DFT results

Sr₂SnSe₄ (Ama2), phosphorus at the selenium position (PSe) (4-fold site), 1-in-16 replacement by DFT (r2SCAN) -> length of lattice vector a 10.64 Å, unit-cell parameter b 10.78 Å, cell length c 7.517 Å, average nearest-neighbor distance at the doped site 2.494 Å, relative change in volume per atom -0.422 %
Ti₄Co₃ (R3̄) by DFT (r2SCAN) -> length of lattice vector a 11.30 Å, cell length c 5.238 Å
Sr₂AuO₂Cl (R3̄m) by hybrid DFT (HSE06) -> length of lattice vector a 4.035 Å, cell length c 28.46 Å, ρ 5.459 g/cm^3, mean nearest-neighbour (NN) spacing 2.331 Å, mean Sr–neighbor distance (3 nearest neighbors) 2.405 Å
SrMgC₂O₆ (R3̄), gallium at the carbon position (GaC), 1-in-8 replacement by DFT (r2SCAN) -> length of lattice vector a 4.967 Å, cell length c 16.57 Å, mean distance between the dopant and its 3 nearest neighbours 1.750 Å, relative change in volume per atom 2.944 %
TiCo (Pm-3m), Pd substituting for Co, 1 in 16 by DFT-PBEsol -> length of lattice vector a 2.953 Å, mean distance between the dopant and its 8 nearest neighbours 2.624 Å, relative change in volume per atom 1.337 %
Pb₂CuO₃ (Immm) by DFT (r2SCAN) -> length of lattice vector a 3.496 Å, unit-cell parameter b 3.960 Å, cell length c 13.08 Å, ρ 9.648 g/cm^3, mean nearest-neighbour (NN) spacing 2.151 Å, mean Pb–neighbor distance (7 nearest neighbors) 2.639 Å
Cd₂Hg₂ZnTe₅ (I4̄m2) by DFT (r2SCAN) -> length of lattice vector a 4.570 Å, cell length c 32.51 Å
Pd13Sn2 (P-1) by DFT (r2SCAN) -> length of lattice vector a 4.819 Å, unit-cell parameter b 6.267 Å, cell length c 8.370 Å
Hf₂TaAlC₃ (R3m) by DFT (r2SCAN) -> length of lattice vector a 3.190 Å, cell length c 30.64 Å
2H-ScCuO2 (P63/mmc), Re substituting for Sc, 12.5% Re by DFT (r2SCAN) -> length of lattice vector a 3.204 Å, cell length c 11.46 Å, mean distance between the dopant and its 6 nearest neighbours 2.115 Å, relative change in volume per atom -0.681 %
TaNbCo (Fmmm), Ir substituting for Co, 1 in 12 by DFT (r2SCAN) -> length of lattice vector a 5.002 Å, unit-cell parameter b 8.524 Å, cell length c 8.742 Å, mean distance between the dopant and its 10 nearest neighbours 2.649 Å, relative change in volume per atom 1.169 %
YSc₄InN₆ (Pm), zirconium at the scandium position (ZrSc) (site 2 of 4), 1-in-16 replacement by DFT (r2SCAN) -> length of lattice vector a 5.650 Å, unit-cell parameter b 3.255 Å, cell length c 7.935 Å, mean distance between the dopant and its 6 nearest neighbours 2.250 Å, relative change in volume per atom 0.155 %